DFT results

1. CrAl$_{12}$(001) [Im$\bar{3}$], 7.5 Å film: rMS-RPBEl (remark: doubtful) spin polarization near the Fermi level 12.52 %
2. PbSn5Te6 [C2/m], (010) surface, 20.1 Å film: HSEsol calculated min. direct gap 0.392 eV